[r2SCAN+rVV10] 1T-TaS2 homobilayer (remark: this method failed a lab check: work of separation): work of separation = 0.352 J/m²
[HSE06 with r2SCAN's spin-orbit shift] In2Se3-tet/PtSe2 vdW heterojunction: calculated lower sheet's gap = 1.74 eV, calculated upper sheet's gap = 1.50 eV
[DFT (r2SCAN)] eskolaite (chromia): largest atomic moment = 2.35 μB, magnetisation = 0.00 T, lead of parallel spins over the best other order = -73 meV per magnetic atom [measured: ordered moment 2.76 μB (corundum, for Cr, extrapolated to 0 K)]
[r2SCAN with HSE06 band edges] Fe3In deposited on amorphous Al2O3 (remark: a learned potential made the glass; doubtful): hole barrier = 4.12 eV
[r2SCAN+rVV10 with HSE06 band edges] P41212 TeO2(100) on top of P-3m1 Mg3Sb2(0001): valence offset (film less substrate) = -3.32 eV, conduction offset (film less substrate) = 0.290 eV
[r2SCAN+rVV10] Cmcm CsCuO(100) deposited on R-3m BaTiF6(10-10): work of separation = 0.362 J/m², shortest distance across = 2.47 Å, interface dipole = -1.48 eV
[r2SCAN+rVV10] I4/mcm KN3(001) deposited on F-43m CdSe(100): work of separation = 0.815 J/m², shortest distance across = 2.35 Å, interface dipole = -0.694 eV
[r2SCAN+rVV10 with HSE06 band edges] Cmc21 SrBi2Ta2O9(100) on top of P21/m HfSe3(001), lattice match 2: valence offset (film less substrate) = -2.38 eV, conduction offset (film less substrate) = 0.529 eV